First-principles data

Pd2O5S in P-1 was studied in r²SCAN+rVV10, where its magnetic moment per atom equals 0.00 Bohr magnetons per atom. Within r2SCAN, InFeO3 in R3m is found to have a largest local moment of 3.68 μB, a volume magnetization μ_0M of 0.00 T and an E(lowest non-FM order) − E(FM) of -283 meV per magnetic atom. Within r²SCAN+rVV10, Sc3Se3S in Cm is found to have a cell volume per atom of 22.5 A^3/atom. Within r2SCAN, the (10-11) surface of Y2Mn3Ni in R-3m is found to have a surface formation energy of 1.46 J/m^2.